Computed values

rock-salt ScN [Fm-3m] by AFQMC on cohesion (with the RPA's size correction) => cohesive energy by AFQMC 6.40 eV per atom, share of the cohesive energy that comes from correlation 38 % [lab value: cohesive energy 6.7 eV per atom (rock-salt)]
defect chalcopyrite ZnGa2Se4 [#82] by AFQMC on cohesion (with the RPA's size correction) => cohesive energy by AFQMC 3.31 eV per atom, share of the cohesive energy that comes from correlation 42 %
B4 ZnO by AFQMC on cohesion (with the RPA's size correction) => cohesive energy by AFQMC 3.80 eV per atom, share of the cohesive energy that comes from correlation 40 % [lab value: cohesive energy 728.18 kJ/mol (enthalpy of atomisation at 298.15 K)]
BaSr2O3 [#164] by AFQMC on cohesion (with the RPA's size correction) => cohesive energy by AFQMC 5.14 eV per atom, share of the cohesive energy that comes from correlation 38 %